First-principles data

monoclinic In₂Al₃As₄Sb (No. 8), Se-for-As substitution (site 4 of 4), 1 in every 12 substituted / PBE (remark: doubtful) / ΔE_sub: 0.25 eV
β-silicon nitride (No. 176), Ga-for-Si substitution, 1 in every 12 substituted / PBE (remark: doubtful: it includes the strain energy of another functional's geometry) / ΔE_sub: 3.35 eV